DFT results

| crystal | space group | method | volume [Å³ per atom] |
|---|---|---|---|
| ordered Hf0.5Ti0.5OsAs | Amm2, #38 | LDA | 15.3 |
| Ba2GaPO6 | Pmm2 | PBE | 14.0 |